First-principles data

Formula; Space group; Method; Formation enthalpy [eV atom⁻¹]
Ge6Sb3As; R3m; HSE06+D3; 0.08
PbSc2Se4; P2/m; HSE06; -1.54
Zr3Ta3C; Fd-3m; r2SCAN; -0.20
Ti4NbN5; C2/m; r2SCAN; -1.78
TiWO5; P-1; r²SCAN+U; -2.64
Y2ThRu6; R-3m; r2SCAN; -0.30
Tl2VO4; P21/m; r²SCAN+U; -1.69
Ge2Se3; P63/mmc; vdW-DF-cx; -0.24
CaHf3S6; C2/m; r²SCAN+rVV10; -1.94
RbMnZrF7; Cmcm; r²SCAN+U+rVV10; -3.59
Mg3Al3B10O; R3m; r2SCAN; -0.48
FeCo3; P4/mmm; r2SCAN; -0.10
Pa2Fe3Co; R-3m; r2SCAN; -0.06
Zr6ReOs2; I4/mcm; r2SCAN; -0.30
KCaWReO8; I41/a; r2SCAN; -2.43
PbSn3O8; C222; r²SCAN+rVV10; -1.61
Ir2WO6; P321; r²SCAN+U; -1.38
Zr3Mo3SiC5; P63mc; r2SCAN; -0.53
LiCoSiO4; P4122; r²SCAN+U; -2.30
Ba3PdO4; I4/mmm; r²SCAN+rVV10; -2.32
Ca2Sc4SiSe5; P2/m; r2SCAN; -1.84
TiSnO4; Pc; r2SCAN; -2.58
AgAl3Sb2Te2; Pmc21; r²SCAN+rVV10; -0.30
Al5Sb3Te3; Pmm2; r²SCAN+rVV10; -0.36